## ordered Si0.25Ge0.75O2 (#81), +1.2% biaxial strain in the (001) plane
HSE06+BSE results
electron–hole binding energy of the lowest direct excitonic state: 1.406 eV
lowest optically allowed excitonic transition energy: 4.776 eV
refractive index at λ = 589 nm from the Bethe–Salpeter equation: 1.659

## BeMg3STe3 (#160)
DFT-PBEsol results
mean atomic volume: 27.4 Å³ per atom